Computed values

r2SCAN+U (U by linear response) predicts that RbLiMn2P2 [P4/nmm] (element: Mn) has a r2SCAN+U band gap (on-site term only, from r2SCAN linear response) of 1.83 eV.

r2SCAN+U (U by linear response) predicts that FeS2O6F2 [P-1] (element: Fe) has a r2SCAN+U band gap (on-site term only, from r2SCAN linear response) of 6.13 eV.

r2SCAN+U (U by linear response) gives Li2MnFeO4 [P2/m] a r2SCAN+U band gap (on-site term only, from r2SCAN linear response) of 1.21 eV.